Task: estimate the r²SCAN+rVV10 result for the reaction Si-CH3 + CH3OH → Si-OCH3 + CH4 of one molecule with one Si-CH3 bond in methyl-terminated OSG (SiCOH) with Me/Si = 1.0 (Si₂₂C₂₂O₃₃H₆₆ cell) (one bond picked for low TS energy, initial length 1.85 Å, attacked Si coordination: 2 O + 2 C, leaving C coordination: 3 H + 1 Si (111°, 111°, 112° to the bond), values for the product) (remark: the glass is a bond-switching model).
Answer: Si···O separation of the attacked centre and the guest molecule's O 1.64 Å